DFT results

Al6Ga2P7N (Cm), +4.5% shear strain between [001] and [010]
functional: PBE
average nearest-neighbour interatomic distance: 2.235 Å
shortest Al–neighbor distance in the first coordination shell: 1.953 Å

BiCl3 (bismuth chloride) (Pm-3m, cubic), (001) biaxial strain, ε∥ = +2%, ε⊥ = 0
functional: PBEsol
average nearest-neighbour interatomic distance: 2.712 Å
shortest Cl–neighbor distance in the first coordination shell: 2.686 Å
distance from chlorine to the furthest atom in its first coordination sphere: 2.739 Å

Zr4Se3S3Te2, sheet
functional: PBE+D3(BJ)
average nearest-neighbour interatomic distance: 2.643 Å
out-of-plane distance between the outermost atoms: 9.623 Å
lattice constant a: 3.728 Å
b: 6.469 Å
average distance from the Zr site to its 6 nearest neighbors: 2.694 Å

intermetallic Li4Sr (P63/mmc, hexagonal), uniaxial ε_[0001] = +2.4%, ε⊥ = 0
functional: PBE
average nearest-neighbour interatomic distance: 3.092 Å
shortest Sr–neighbor distance in the first coordination shell: 3.685 Å
distance from strontium to the furthest atom in its first coordination sphere: 4.485 Å

NiCoSeTe, sheet
functional: PBE
average nearest-neighbour interatomic distance: 2.387 Å
out-of-plane distance between the outermost atoms: 3.111 Å
lattice constant a: 3.730 Å
b: 3.748 Å
average distance from the Ni site to its 8 nearest neighbors: 2.539 Å

Pb1 Se1 Te1 Zn1 (Pmm2, orthorhombic), in the CdZnSeTe lattice
functional: PBE+D3(BJ)
average nearest-neighbour interatomic distance: 2.829 Å
average distance from the Pb site to its 8 nearest neighbors: 3.004 Å

rock-salt PbS, (001) biaxial strain, ε∥ = +1%, ε⊥ = 0
functional: PBE
average nearest-neighbour interatomic distance: 3.004 Å
shortest S–neighbor distance in the first coordination shell: 3.004 Å
distance from sulfur to the furthest atom in its first coordination sphere: 3.034 Å

Ge9 Si7 (P3m1, trigonal), (10-10) biaxial strain, ε∥ = +1.5%, ε⊥ = 0
functional: PBE
average nearest-neighbour interatomic distance: 2.433 Å
shortest Si–neighbor distance in the first coordination shell: 2.382 Å
distance from silicon to the furthest atom in its first coordination sphere: 2.477 Å

As1 Ni2 Sb1 Zn2 (P4mm, tetragonal), uniaxial ε_[001] = -1.5%, ε⊥ = 0
functional: PBEsol
average nearest-neighbour interatomic distance: 2.512 Å
shortest As–neighbor distance in the first coordination shell: 2.525 Å
distance from arsenic to the furthest atom in its first coordination sphere: 2.598 Å

Al1 Ga1 P1 Sb1 (Pm, monoclinic), in the AlGaPAs lattice
functional: PBEsol
average nearest-neighbour interatomic distance: 2.343 Å
average distance from the Sb site to its 4 nearest neighbors: 2.532 Å

rhombohedral V2O3, strained +1.5% in shear between [0001] and [1-100]
functional: PBEsol
average nearest-neighbour interatomic distance: 1.944 Å
shortest O–neighbor distance in the first coordination shell: 1.943 Å
distance from oxygen to the furthest atom in its first coordination sphere: 2.027 Å

h-BN, (0001) biaxial strain, ε∥ = +2.4%, ε⊥ = 0
functional: rev-vdW-DF2
average nearest-neighbour interatomic distance: 1.484 Å
shortest N–neighbor distance in the first coordination shell: 1.484 Å
distance from nitrogen to the furthest atom in its first coordination sphere: 1.484 Å

ZrNb3O8 (zirconium niobium oxide) (Pm, monoclinic), in the ZrTi3O8 lattice
functional: PBEsol
average nearest-neighbour interatomic distance: 1.910 Å
average distance from the Nb site to its 5 nearest neighbors: 1.993 Å

intermetallic Ti2W5 (Fmmm, orthorhombic), uniaxial ε_[001] = +1.5%, ε⊥ = 0
functional: PBEsol
average nearest-neighbour interatomic distance: 2.737 Å
shortest W–neighbor distance in the first coordination shell: 2.735 Å
distance from tungsten to the furthest atom in its first coordination sphere: 2.770 Å

CoIr2Si6 (cobalt iridium silicide) (P-3m1, trigonal), in the CoNi2Si6 lattice
functional: PBEsol
average nearest-neighbour interatomic distance: 2.266 Å
average distance from the Ir site to its 8 nearest neighbors: 2.353 Å

Nd2PdO4 (neodymium palladium oxide) (I4/mmm, tetragonal), in the Nd2CuO4 lattice
functional: PBE
average nearest-neighbour interatomic distance: 2.034 Å
average distance from the Pd site to its 4 nearest neighbors: 1.884 Å

TaSe2 (tantalum selenide), two-dimensional (2D) nanosheet, uniaxially strained by +3% along a shortest lattice vector
functional: PBEsol
average nearest-neighbour interatomic distance: 2.574 Å
out-of-plane distance between the outermost atoms: 3.316 Å
shortest Se–neighbor distance in the first coordination shell: 2.574 Å
distance from selenium to the furthest atom in its first coordination sphere: 2.602 Å
in-plane strain perpendicular to the loading direction: -1.112 %

LaLuO3 (lanthanum lutetium oxide) (C2/m, monoclinic), uniaxial ε_[010] = +1.5%, ε⊥ = 0
functional: PBE
average nearest-neighbour interatomic distance: 2.262 Å
shortest Lu–neighbor distance in the first coordination shell: 2.112 Å
distance from lutetium to the furthest atom in its first coordination sphere: 2.232 Å

InAlSb2 (indium aluminum antimonide) (P3m1, trigonal), in the GaAlSb2 lattice
functional: PBEsol
average nearest-neighbour interatomic distance: 2.627 Å
average distance from the In site to its 4 nearest neighbors: 2.710 Å

As2 Ga8 P3 Sb3 (Pm, monoclinic), (100) biaxial strain, ε∥ = +2.4%, ε⊥ = 0
functional: PBE
average nearest-neighbour interatomic distance: 2.508 Å
shortest Sb–neighbor distance in the first coordination shell: 2.625 Å
distance from antimony to the furthest atom in its first coordination sphere: 2.727 Å

IrRuCl6, sheet, +1% uniaxial strain along a shortest lattice vector
functional: PBEsol
average nearest-neighbour interatomic distance: 2.335 Å
out-of-plane distance between the outermost atoms: 2.606 Å
shortest Ir–neighbor distance in the first coordination shell: 2.333 Å
distance from iridium to the furthest atom in its first coordination sphere: 2.335 Å
in-plane strain perpendicular to the loading direction: -0.446 %

S1 Se1 W1, two-dimensional (2D) nanosheet
functional: PBEsol
average nearest-neighbour interatomic distance: 2.455 Å
out-of-plane distance between the outermost atoms: 3.343 Å
lattice constant a: 3.172 Å
average distance from the W site to its 6 nearest neighbors: 2.481 Å

Co4GeSi3 (P21), +2.25% shear strain between [100] and [010]
functional: PBEsol
average nearest-neighbour interatomic distance: 2.302 Å
shortest Ge–neighbor distance in the first coordination shell: 2.326 Å
distance from germanium to the furthest atom in its first coordination sphere: 2.810 Å

Cu4HfSnO8 (copper hafnium tin oxide) (P2/m, monoclinic), in the Cd4HfSnO8 lattice
functional: PBE
average nearest-neighbour interatomic distance: 1.912 Å
average distance from the Cu site to its 6 nearest neighbors: 2.408 Å